Relaxed structures from a DFT study of these cases:
- an O vacancy with 2 N in place of 2 O beside it near the interface of orthorhombic Hf0.5Zr0.5O2(100) on amorphous Al2O3
- an O vacancy near the interface of orthorhombic Hf0.5Zr0.5O2(100) on amorphous Al2O3

They can include metastable forms and reference structures, such as a clean host or a free molecule. Learned potentials proposed many of the starting structures, and made any amorphous part.

A periodic cell (Al54Hf25N2O178Zr25, charge +4), relaxed in r2SCAN:
284
Lattice="11.3069 0 0 0.0483 11.343 0 0 0 24.4208" pbc="T T T"
O 6.216 1.569 0.11
O 7.122 3.963 0.076
O 3.637 8.175 0.083
O 7.491 8.728 0.137
O 4.514 10.744 0.081
O 1.428 3.414 0.171
O 4.695 4.469 0.226
O 8.659 6.129 0.225
O 8.929 2.157 0.439
O 10.084 10.124 0.365
O 11.164 6.489 0.547
O 1.833 11.002 0.519
Zr 6.431 11.066 0.942
Zr 4.146 6.382 1.044
Zr 1.911 1.652 1.145
Zr 8.859 4.253 1.176
Zr 11.094 8.382 1.228
Hf 1.083 5.063 1.417
Hf 3.251 9.723 1.442
Hf 9.866 0.633 1.539
Hf 5.535 3.021 1.454
Hf 7.538 7.225 1.512
O 3.792 1.8 1.814
O 8.176 10.943 1.979
O 10.653 4.034 2.083
O 1.54 8.605 2.071
O 5.915 6.184 2.242
O 9.443 7.923 2.425
O 0.401 1.136 2.502
O 2.793 5.636 2.525
O 5.077 10.204 2.471
O 7.296 3.402 2.579
O 6.062 1.196 2.716
O 3.854 7.992 2.718
O 1.631 3.384 2.781
O 8.352 5.667 2.81
O 10.585 10.255 2.83
O 0.373 6.379 3.131
O 7.089 8.542 3.125
O 2.635 10.934 3.115
O 9.372 1.766 3.208
O 4.865 3.928 3.217
Zr 4.331 0.638 3.704
Zr 8.799 9.669 3.691
Zr 11.133 2.896 3.774
Zr 2.099 7.423 3.773
Zr 6.57 5.12 3.853
Hf 7.535 1.837 4.07
Hf 3.06 4.085 4.097
Hf 9.866 6.376 4.057
Hf 5.306 8.653 4.067
Hf 0.796 10.9 4.071
O 3.152 2.018 4.631
O 7.694 11.109 4.644
O 9.98 4.341 4.672
O 5.42 6.614 4.706
O 0.926 8.861 4.66
O 0.124 1.273 5.136
O 2.393 5.817 5.136
O 9.189 8.098 5.099
O 4.661 10.385 5.125
O 6.908 3.527 5.209
O 5.78 1.295 5.4
O 1.276 3.554 5.398
O 8.061 5.838 5.383
O 3.519 8.121 5.373
O 10.317 10.378 5.406
O 8.825 2.03 5.828
O 4.318 4.281 5.849
O 11.096 6.576 5.824
O 6.584 8.85 5.825
O 2.057 11.083 5.826
Zr 1.934 1.787 6.37
Zr 8.71 4.088 6.383
Zr 4.215 6.355 6.378
Zr 10.973 8.64 6.363
Zr 6.473 10.891 6.374
Hf 9.952 0.622 6.686
Hf 5.471 2.868 6.75
Hf 0.925 5.148 6.684
Hf 7.736 7.424 6.689
Hf 3.234 9.699 6.702
O 3.753 1.723 7.306
O 10.539 4.012 7.306
O 6.066 6.265 7.263
O 1.495 8.591 7.337
O 8.287 10.844 7.327
O 2.683 5.671 7.725
O 0.411 1.129 7.753
O 7.249 3.385 7.811
O 9.49 7.952 7.777
O 5.006 10.194 7.808
O 1.561 3.387 8.03
O 8.422 5.67 7.989
O 3.882 7.94 7.981
O 10.652 10.178 8.01
O 6.076 1.155 8.133
O 9.357 1.742 8.5
O 4.874 4.034 8.463
O 0.336 6.321 8.472
O 7.151 8.531 8.486
O 2.637 10.833 8.453
Zr 11.037 2.9 9.021
Zr 6.617 5.138 8.98
Zr 2.083 7.411 8.952
Zr 8.838 9.724 9.014
Zr 4.292 0.574 9.051
Hf 3.038 4.068 9.253
Hf 9.829 6.386 9.319
Hf 5.345 8.606 9.344
Hf 0.757 10.963 9.261
Hf 7.573 1.826 9.442
O 5.41 6.558 9.821
O 3.26 2.089 9.924
O 9.979 4.363 9.99
O 7.675 11.123 10.021
O 1.17 8.98 10.161
O 2.382 5.76 10.26
O 0.104 1.295 10.359
O 6.897 3.561 10.437
O 9.237 8.109 10.442
O 4.665 10.306 10.539
O 8.042 5.844 10.585
O 3.534 8.014 10.574
O 10.276 10.447 10.582
O 1.288 3.586 10.713
O 5.788 1.269 10.946
O 2.089 11.23 10.947
O 4.309 4.292 11.115
O 6.652 8.816 11.117
O 8.866 2.035 11.165
O 11.131 6.654 11.159
Zr 1.892 1.771 11.516
Zr 4.146 6.256 11.485
Zr 10.947 8.764 11.625
Zr 8.678 4.114 11.678
Hf 2.88 9.581 11.684
Zr 6.52 10.744 11.719
Hf 0.911 5.213 11.894
Hf 5.36 2.901 12.034
Hf 7.852 7.341 11.968
Hf 10.05 0.666 12.149
O 5.88 6.584 12.433
O 10.595 4.178 12.635
O 3.546 2.057 12.696
O 2.509 6.079 12.802
O 1.45 8.498 12.822
O 8.37 10.765 12.821
O 0.452 1.619 12.95
O 7.09 3.206 12.993
O 11.071 10.342 13.042
O 9.584 8.053 13.138
N 4.32 8.627 13.15
O 8.278 5.643 13.16
O 2.699 10.641 13.534
O 5.484 11.197 13.573
O 9.511 2.019 13.808
O 7.247 8.346 13.808
Al 11.063 2.988 13.909
Al 5.725 7.536 13.928
O 1.539 3.76 14.077
N 3.879 7.888 14.091
Al 8.646 9.481 14.125
Al 1.151 9.96 14.145
Al 3.048 2.82 14.217
O 4.474 3.828 14.247
Al 2.022 7.196 14.19
Al 8.006 2.67 14.361
O 0.33 6.32 14.45
Al 10.202 7.344 14.739
Al 3.812 11.242 14.787
Al 7.736 5.632 14.853
Al 6.423 0.079 15.019
O 5.989 6.105 14.992
O 2.743 1.431 15.242
Al 4.456 5.202 15.305
O 1.429 8.505 15.322
O 7.169 1.593 15.368
O 2.74 5.853 15.425
O 10.033 9.032 15.368
O 7.739 10.303 15.434
O 8.188 4.037 15.463
Al 1.016 4.934 15.46
O 10.908 3.762 15.556
O 0.701 10.995 15.58
O 8.913 6.635 15.699
O 5.047 0.314 16.028
O 3.269 10.102 16.201
Al 1.661 0.781 16.513
Al 11.048 9.885 16.573
Al 9.528 3.805 16.66
Al 2.304 8.778 16.865
Al 7.363 1.874 17.108
O 4.42 4.942 17.053
Al 8.245 10.157 17.112
O 9.111 2.198 17.292
O 1.169 5.185 17.262
O 6.866 6.233 17.513
O 9.856 10.795 17.48
Al 4.355 10.963 17.467
Al 2.881 5.745 17.563
Al 8.733 6.79 17.613
O 7.909 8.516 17.621
O 0.496 1.404 17.7
O 6.46 3.137 17.743
O 5.293 9.357 17.749
O 7.29 0.209 17.762
O 9.554 5.094 17.815
O 3.065 7.483 17.766
O 0.864 9.293 17.825
O 2.792 0.579 17.867
Al 5.946 4.739 17.949
Al 6.273 7.895 17.884
O 10.388 7.351 18.055
Al 10.15 1.097 18.294
Al 11.27 5.801 18.475
O 5.016 0.055 19.106
Al 1.65 1.122 19.172
Al 0.057 8.376 19.231
O 3.146 5.469 19.378
O 1.075 6.939 19.419
Al 7.009 0.121 19.496
O 5.604 7.664 19.54
Al 5.072 9.427 19.573
O 1.72 2.898 19.706
O 5.864 4.9 19.704
O 10.261 2.19 19.754
O 8.208 6.644 19.791
Al 2.79 7.285 19.82
O 8.887 0.233 19.922
O 3.334 9.125 19.901
O 0.531 11.206 19.93
O 10.859 4.829 19.961
O 9.881 8.891 20.182
O 6.853 1.646 20.318
O 4.467 2.813 20.299
O 8.127 3.729 20.31
Al 3.097 3.931 20.25
Al 9.13 5.126 20.337
Al 0.146 3.254 20.434
Al 6.479 6.39 20.352
O 6.586 10.032 20.361
O 2.756 0.557 20.502
Al 4.44 1.058 20.458
Al 8.664 2.024 20.614
Al 6.277 3.358 20.555
Al 2.104 10.247 20.739
Al 10.295 10.6 20.662
O 0.917 8.918 20.925
Al 8.992 7.706 21.255
O 9.264 6 21.845
O 3.053 7.177 21.754
O 2.557 4.312 21.939
O 5.027 0.278 21.951
O 0.27 2.776 22.131
O 6.378 6.235 22.075
O 7.764 8.675 22.073
Al 6.364 10.293 22.106
O 6.267 3.474 22.331
O 8.797 2.095 22.375
Al 0.319 8.158 22.41
O 2.807 10.115 22.408
O 10.356 10.615 22.398
O 0.489 6.397 22.458
O 5.314 8.882 22.494
Al 2.143 5.912 22.646
Al 3.614 8.567 22.779
Al 1.847 2.994 22.929
O 9.921 8.065 22.938
Al 3.674 0.145 23.119
Al 6.585 7.77 23.114
O 2.777 1.61 23.393
Al 10.234 2.489 23.416
Al 6.054 4.951 23.423
Al 10.129 6.023 23.437
Al 8.858 9.606 23.429
O 7.476 10.896 23.362
Al 7.383 2.454 23.469
O 10.098 4.226 23.847
O 0.853 8.979 23.837
Al 0.279 10.719 23.816
O 11.168 1.134 24.258
O 5.948 6.668 24.341
O 2.427 5.84 24.372

A periodic cell (Al54Hf25N2O178Zr25, charge +4), relaxed in r2SCAN:
284
Lattice="11.3069 0 0 0.0483 11.343 0 0 0 24.4208" pbc="T T T"
O 6.218 1.564 0.107
O 7.118 3.958 0.077
O 3.636 8.172 0.091
O 4.51 10.743 0.087
O 1.419 3.411 0.167
O 4.691 4.467 0.226
O 8.65 6.131 0.226
O 7.471 8.738 0.152
O 8.928 2.155 0.436
O 10.082 10.117 0.371
O 11.157 6.483 0.549
O 1.829 10.998 0.526
Zr 6.434 11.058 0.935
Zr 4.143 6.379 1.045
Zr 1.909 1.651 1.142
Zr 8.854 4.255 1.173
Zr 11.093 8.376 1.232
Hf 5.536 3.016 1.45
Hf 1.081 5.062 1.415
Hf 3.25 9.723 1.447
Hf 9.867 0.632 1.536
Hf 7.532 7.228 1.516
O 3.789 1.802 1.813
O 8.176 10.945 1.981
O 10.649 4.037 2.081
O 1.54 8.607 2.076
O 5.907 6.194 2.248
O 9.437 7.926 2.426
O 0.4 1.14 2.501
O 2.789 5.64 2.528
O 5.077 10.205 2.478
O 7.293 3.406 2.576
O 6.062 1.198 2.708
O 3.85 7.996 2.731
O 1.629 3.388 2.779
O 8.348 5.669 2.811
O 10.587 10.256 2.828
O 0.37 6.388 3.129
O 7.087 8.543 3.135
O 2.635 10.938 3.117
O 9.371 1.77 3.203
O 4.863 3.931 3.214
Zr 4.333 0.643 3.699
Zr 8.797 9.677 3.691
Zr 11.129 2.903 3.769
Zr 2.096 7.428 3.777
Zr 6.564 5.127 3.851
Hf 7.532 1.844 4.061
Hf 3.059 4.092 4.093
Hf 9.861 6.386 4.054
Hf 5.304 8.661 4.075
Hf 0.796 10.908 4.067
O 3.151 2.025 4.627
O 7.689 11.118 4.641
O 9.975 4.351 4.665
O 5.418 6.62 4.713
O 0.932 8.87 4.664
O 0.125 1.281 5.129
O 2.393 5.825 5.138
O 9.187 8.107 5.1
O 4.657 10.395 5.133
O 6.906 3.536 5.204
O 5.775 1.308 5.385
O 1.273 3.565 5.394
O 8.054 5.849 5.385
O 3.522 8.129 5.396
O 10.317 10.386 5.393
O 8.823 2.044 5.816
O 4.316 4.294 5.848
O 11.098 6.587 5.818
O 6.579 8.86 5.832
O 2.054 11.09 5.832
Zr 1.94 1.798 6.362
Zr 8.708 4.101 6.375
Zr 4.215 6.365 6.385
Zr 10.977 8.649 6.355
Zr 6.466 10.906 6.372
Hf 9.949 0.634 6.664
Hf 5.473 2.88 6.737
Hf 0.932 5.163 6.677
Hf 7.73 7.436 6.692
Hf 3.229 9.711 6.719
O 3.758 1.735 7.299
O 10.538 4.042 7.296
O 6.057 6.286 7.276
O 1.494 8.598 7.349
O 8.293 10.845 7.303
O 0.407 1.15 7.737
O 2.687 5.685 7.729
O 7.246 3.404 7.801
O 9.489 7.96 7.772
O 5.007 10.205 7.824
O 1.566 3.407 8.024
O 8.414 5.681 7.989
O 3.87 7.956 8.032
O 10.657 10.189 7.986
O 6.09 1.164 8.094
O 9.362 1.77 8.471
O 4.878 4.041 8.466
O 0.34 6.334 8.469
O 7.145 8.539 8.5
O 2.636 10.857 8.46
Zr 4.308 0.6 9.041
Zr 11.034 2.929 9
Zr 6.614 5.155 8.991
Zr 2.08 7.411 8.97
Zr 8.843 9.736 8.994
Hf 0.742 11.003 9.23
Hf 3.044 4.087 9.252
Hf 9.82 6.398 9.312
Hf 7.576 1.86 9.409
Hf 5.344 8.613 9.378
O 3.237 2.101 9.906
O 5.414 6.566 9.855
O 9.978 4.375 9.992
O 7.706 11.158 9.97
O 1.214 9.007 10.174
O 0.092 1.334 10.336
O 2.414 5.782 10.271
O 6.923 3.581 10.428
O 9.226 8.127 10.434
O 10.299 10.461 10.546
O 8.046 5.86 10.589
O 4.63 10.332 10.563
O 1.288 3.628 10.707
O 3.574 8.032 10.695
O 5.779 1.298 10.853
O 2.032 11.259 10.936
O 4.341 4.29 11.135
O 11.139 6.671 11.114
O 6.647 8.861 11.134
O 8.856 2.035 11.153
Zr 1.872 1.822 11.501
Zr 4.159 6.246 11.545
Zr 10.931 8.77 11.608
Hf 2.803 9.636 11.629
Zr 8.673 4.113 11.676
Zr 6.564 10.801 11.669
Hf 0.894 5.245 11.89
Hf 5.344 2.864 12.043
Hf 7.847 7.364 11.976
Hf 10.05 0.675 12.128
O 5.845 6.77 12.473
O 10.619 4.18 12.649
O 3.534 2.035 12.659
O 2.508 6.062 12.814
O 1.41 8.466 12.806
O 8.419 10.739 12.774
O 0.445 1.615 12.933
O 7.085 3.177 12.98
O 11.067 10.339 13.015
O 8.238 5.629 13.144
O 9.632 8.016 13.114
O 2.712 10.508 13.492
O 5.606 11.25 13.457
O 9.505 2.015 13.805
O 7.345 8.303 13.826
Al 11.074 2.972 13.931
Al 5.778 7.576 14.06
Al 8.707 9.479 14.106
Al 1.114 9.918 14.135
O 1.579 3.66 14.173
Al 2.046 7.201 14.18
N 3.91 7.926 14.163
Al 3.082 2.676 14.258
O 4.479 3.75 14.266
Al 7.989 2.649 14.361
O 0.357 6.299 14.442
N 4.567 8.953 14.539
Al 10.216 7.306 14.727
Al 7.736 5.617 14.847
Al 3.852 10.895 14.819
Al 6.458 0.054 14.962
O 5.986 6.072 15.005
O 2.838 1.231 15.189
Al 4.451 5.15 15.294
O 1.484 8.491 15.329
O 10.075 8.998 15.345
O 7.119 1.595 15.376
O 2.766 5.861 15.415
O 7.82 10.337 15.4
O 10.887 3.79 15.55
O 8.168 4.022 15.456
Al 1.04 4.906 15.461
O 0.674 10.973 15.54
O 8.925 6.604 15.695
O 5.088 0.059 15.985
O 3.03 10.251 16.444
Al 1.82 0.589 16.525
Al 9.513 3.81 16.647
Al 11.024 9.905 16.564
Al 2.238 8.748 16.932
Al 7.379 1.861 17.111
O 4.418 4.915 17.053
Al 8.222 10.159 17.103
O 9.135 2.18 17.253
O 1.178 5.179 17.26
O 6.853 6.233 17.515
O 9.831 10.79 17.481
Al 4.375 11.013 17.525
Al 2.89 5.728 17.575
Al 8.716 6.777 17.613
O 7.887 8.514 17.597
O 0.568 1.256 17.676
O 6.486 3.13 17.75
O 7.28 0.203 17.776
O 9.53 5.075 17.826
O 3.055 7.468 17.783
O 0.794 9.273 17.841
O 5.245 9.341 17.768
O 2.954 0.825 17.911
Al 5.948 4.726 17.948
Al 6.252 7.895 17.891
O 10.364 7.322 18.077
Al 10.203 1.091 18.236
Al 11.265 5.782 18.475
O 5.045 0.031 19.151
Al 1.699 1.144 19.167
Al 11.333 8.351 19.249
O 3.149 5.463 19.388
O 1.065 6.926 19.421
Al 7.025 0.096 19.521
O 5.588 7.65 19.548
Al 5.061 9.412 19.593
O 10.268 2.164 19.711
O 1.713 2.905 19.711
O 5.87 4.886 19.703
O 8.193 6.639 19.795
Al 2.778 7.277 19.834
O 3.317 9.12 19.912
O 8.875 0.208 19.969
O 10.852 4.812 19.96
O 0.557 11.201 19.961
O 9.867 8.883 20.196
O 6.854 1.634 20.322
O 4.47 2.811 20.313
O 8.137 3.711 20.307
Al 3.098 3.924 20.257
Al 9.124 5.118 20.328
Al 0.135 3.235 20.426
Al 6.469 6.379 20.355
O 6.593 9.998 20.373
O 2.768 0.552 20.52
Al 4.45 1.057 20.472
Al 8.672 2 20.604
Al 6.286 3.346 20.555
Al 10.305 10.595 20.671
Al 2.084 10.25 20.751
O 0.907 8.902 20.932
Al 8.98 7.696 21.261
O 9.26 5.991 21.84
O 3.046 7.169 21.763
O 2.554 4.304 21.946
O 5.033 0.27 21.964
O 0.261 2.764 22.125
O 6.366 6.23 22.079
O 7.761 8.663 22.094
Al 6.365 10.282 22.112
O 6.274 3.47 22.33
O 8.801 2.088 22.369
Al 0.312 8.149 22.419
O 2.796 10.109 22.42
O 10.361 10.597 22.408
O 0.484 6.387 22.463
O 5.306 8.877 22.499
Al 2.137 5.902 22.651
Al 3.604 8.562 22.785
Al 1.837 2.984 22.925
O 9.916 8.05 22.952
Al 3.671 0.14 23.12
Al 6.573 7.764 23.12
O 2.772 1.604 23.398
Al 10.23 2.485 23.415
Al 6.052 4.944 23.422
Al 10.122 6.02 23.436
Al 8.859 9.601 23.433
O 7.481 10.893 23.363
Al 7.386 2.448 23.465
O 10.091 4.223 23.845
O 0.852 8.968 23.846
Al 0.28 10.711 23.822
O 11.166 1.128 24.258
O 5.947 6.661 24.347
O 2.423 5.838 24.376

A periodic cell (Al54Hf25N2O178Zr25, charge +3, net moment 1 μB), relaxed in r2SCAN:
284
Lattice="11.3069 0 0 0.0483 11.343 0 0 0 24.4208" pbc="T T T"
O 6.22 1.579 0.107
O 7.126 3.969 0.079
O 3.644 8.18 0.094
O 7.494 8.729 0.145
O 4.516 10.754 0.089
O 1.422 3.416 0.172
O 4.699 4.475 0.228
O 8.66 6.131 0.225
O 8.934 2.161 0.441
O 10.092 10.117 0.373
O 11.164 6.484 0.548
O 1.835 11.003 0.527
Zr 6.438 11.079 0.947
Zr 1.919 1.657 1.148
Zr 4.154 6.388 1.054
Zr 8.865 4.258 1.181
Zr 11.105 8.374 1.237
Hf 1.09 5.069 1.425
Hf 9.877 0.635 1.543
Hf 5.545 3.03 1.458
Hf 7.547 7.23 1.521
Hf 3.261 9.73 1.452
O 3.799 1.813 1.813
O 8.185 10.95 1.976
O 10.66 4.04 2.084
O 1.553 8.61 2.074
O 5.923 6.188 2.246
O 9.45 7.93 2.427
O 0.412 1.146 2.505
O 2.803 5.645 2.534
O 5.09 10.214 2.476
O 7.306 3.412 2.579
O 6.072 1.209 2.709
O 3.867 8.001 2.726
O 1.639 3.396 2.787
O 8.362 5.675 2.816
O 10.594 10.267 2.833
O 0.382 6.395 3.125
O 7.099 8.55 3.128
O 2.647 10.946 3.116
O 9.384 1.776 3.205
O 4.875 3.936 3.222
Zr 4.345 0.652 3.709
Zr 8.809 9.68 3.7
Zr 11.143 2.907 3.782
Zr 2.112 7.435 3.782
Zr 6.58 5.133 3.865
Hf 7.547 1.851 4.072
Hf 3.071 4.096 4.107
Hf 9.877 6.386 4.066
Hf 5.32 8.668 4.078
Hf 0.807 10.914 4.077
O 3.165 2.031 4.631
O 7.699 11.124 4.631
O 9.991 4.353 4.671
O 5.436 6.628 4.711
O 0.94 8.875 4.656
O 0.138 1.288 5.136
O 2.406 5.832 5.141
O 9.201 8.11 5.097
O 4.674 10.403 5.128
O 6.923 3.541 5.209
O 5.789 1.317 5.385
O 1.292 3.567 5.405
O 8.075 5.849 5.392
O 3.534 8.139 5.378
O 10.334 10.391 5.399
O 8.84 2.044 5.821
O 11.116 6.588 5.818
O 6.597 8.866 5.823
O 2.071 11.097 5.827
O 4.333 4.3 5.853
Zr 1.955 1.802 6.385
Zr 8.725 4.101 6.397
Zr 4.223 6.377 6.39
Zr 10.99 8.653 6.365
Zr 6.483 10.916 6.379
Hf 9.975 0.64 6.685
Hf 0.946 5.163 6.699
Hf 7.738 7.438 6.699
Hf 3.248 9.719 6.718
Hf 5.483 2.885 6.753
O 3.773 1.737 7.307
O 10.557 4.033 7.308
O 6.067 6.284 7.276
O 1.513 8.606 7.333
O 8.313 10.851 7.29
O 0.435 1.143 7.749
O 2.708 5.683 7.733
O 7.257 3.406 7.804
O 9.502 7.962 7.762
O 5.024 10.213 7.808
O 1.591 3.41 8.04
O 8.419 5.681 7.998
O 3.895 7.959 7.988
O 10.677 10.192 7.993
O 6.109 1.162 8.083
O 9.382 1.774 8.477
O 4.89 4.033 8.487
O 0.35 6.335 8.463
O 7.156 8.551 8.481
O 2.659 10.854 8.46
Zr 11.072 2.909 9.026
Zr 6.611 5.168 9.017
Zr 2.103 7.418 8.961
Zr 8.857 9.746 8.992
Zr 4.335 0.589 9.064
Hf 3.063 4.085 9.301
Hf 9.834 6.403 9.316
Hf 0.785 10.96 9.266
Hf 7.586 1.873 9.408
Hf 5.356 8.616 9.368
O 3.271 2.089 9.94
O 5.421 6.581 9.866
O 10.037 4.382 10.011
O 7.719 11.168 9.953
O 1.161 8.965 10.152
O 0.127 1.297 10.345
O 2.397 5.783 10.268
O 6.939 3.592 10.424
O 9.208 8.138 10.414
O 4.672 10.318 10.542
O 10.286 10.477 10.547
O 8.079 5.849 10.591
O 3.538 8.024 10.583
O 1.318 3.568 10.706
O 5.787 1.319 10.813
O 2.076 11.176 10.984
O 8.871 2.053 11.147
O 11.094 6.681 11.109
O 6.644 8.841 11.127
O 4.346 4.353 11.184
Zr 1.898 1.733 11.536
Zr 4.148 6.348 11.616
Zr 10.9 8.787 11.598
Zr 6.559 10.806 11.641
Zr 8.687 4.121 11.692
Hf 0.869 5.223 11.806
Hf 2.838 9.505 11.769
Hf 5.332 2.879 12.032
Hf 7.847 7.356 11.974
Hf 10.039 0.685 12.141
O 5.938 6.644 12.448
O 3.536 2.065 12.686
O 10.634 4.186 12.654
O 2.424 6.009 12.792
O 1.298 8.469 12.801
O 8.424 10.748 12.75
O 0.433 1.637 12.945
O 7.071 3.208 12.972
O 11.016 10.363 13.039
O 9.601 8.034 13.122
O 8.28 5.636 13.173
O 5.641 0.04 13.386
N 3.851 8.175 13.428
O 2.621 10.6 13.521
O 9.481 2.063 13.817
O 7.292 8.344 13.793
Al 5.688 7.64 13.948
Al 11.074 2.995 13.95
Al 2.075 7.221 14.11
Al 8.692 9.492 14.082
Al 1.068 9.945 14.146
Al 3.089 2.678 14.3
O 1.577 3.645 14.264
O 4.483 3.754 14.314
Al 7.957 2.693 14.368
N 4.498 8.966 14.42
O 0.35 6.347 14.491
Al 10.19 7.31 14.723
Al 7.668 5.679 14.842
Al 3.812 10.809 14.837
Al 6.456 0.087 14.927
O 5.9 6.164 14.976
O 2.847 1.236 15.224
Al 4.433 5.173 15.303
O 1.596 8.516 15.277
O 7.101 1.626 15.389
O 2.794 5.941 15.382
O 10.087 9.003 15.35
O 7.828 10.371 15.384
O 10.84 3.855 15.546
O 8.091 4.073 15.472
Al 1.031 4.947 15.455
O 0.659 10.981 15.572
O 8.884 6.637 15.701
O 5.086 0.018 15.949
Al 1.829 0.599 16.535
O 3.02 10.272 16.485
Al 9.465 3.862 16.628
Al 11.007 9.917 16.583
Al 2.256 8.744 16.912
Al 7.366 1.882 17.116
O 4.403 4.926 17.063
Al 8.206 10.182 17.089
O 9.123 2.219 17.239
O 1.188 5.201 17.255
O 6.835 6.244 17.5
O 9.817 10.814 17.495
Al 4.384 11.035 17.518
Al 2.891 5.745 17.595
Al 8.7 6.802 17.609
O 7.869 8.536 17.592
O 0.576 1.274 17.684
O 7.278 0.225 17.783
O 6.47 3.135 17.785
O 9.503 5.096 17.841
O 3.056 7.481 17.813
O 0.794 9.254 17.822
O 5.237 9.364 17.775
O 2.964 0.85 17.927
Al 6.227 7.909 17.862
Al 5.936 4.738 17.951
O 10.355 7.331 18.081
Al 10.204 1.135 18.197
Al 11.261 5.792 18.468
O 5.05 0.051 19.15
Al 1.706 1.15 19.176
Al 11.336 8.356 19.246
O 3.145 5.472 19.405
O 1.059 6.926 19.425
Al 7.018 0.103 19.529
O 5.585 7.66 19.534
Al 5.058 9.421 19.59
O 10.259 2.154 19.707
O 1.709 2.91 19.722
O 5.87 4.904 19.707
O 8.188 6.654 19.791
Al 2.771 7.292 19.842
O 10.851 4.807 19.946
O 3.321 9.131 19.929
O 8.849 0.204 20.013
O 0.568 11.198 19.968
O 9.876 8.892 20.196
O 6.842 1.643 20.332
O 4.468 2.825 20.322
O 8.139 3.713 20.305
Al 3.092 3.932 20.267
Al 9.12 5.126 20.306
Al 0.125 3.232 20.424
Al 6.466 6.4 20.353
O 6.581 10.005 20.379
O 2.773 0.561 20.533
Al 4.456 1.07 20.476
Al 8.662 1.998 20.611
Al 6.286 3.36 20.552
Al 10.302 10.607 20.671
Al 2.087 10.257 20.759
O 0.921 8.896 20.932
Al 8.985 7.702 21.257
O 9.271 5.994 21.826
O 3.051 7.175 21.771
O 5.036 0.28 21.97
O 2.552 4.308 21.956
O 0.256 2.764 22.124
O 6.374 6.244 22.078
O 7.768 8.671 22.089
Al 6.367 10.291 22.118
O 6.278 3.486 22.33
O 8.799 2.096 22.374
Al 0.317 8.152 22.418
O 2.799 10.116 22.428
O 10.376 10.599 22.409
O 0.49 6.389 22.464
O 5.313 8.884 22.509
Al 2.143 5.908 22.661
Al 3.61 8.569 22.79
Al 1.832 2.988 22.929
O 9.921 8.051 22.946
Al 3.673 0.148 23.124
Al 6.585 7.772 23.123
O 2.771 1.611 23.4
Al 10.229 2.486 23.421
Al 6.058 4.957 23.426
Al 10.126 6.021 23.43
Al 8.865 9.601 23.438
O 7.484 10.894 23.371
Al 7.386 2.463 23.467
O 10.094 4.226 23.843
O 0.858 8.967 23.846
Al 0.288 10.712 23.826
O 11.17 1.131 24.26
O 5.952 6.669 24.347
O 2.431 5.846 24.384
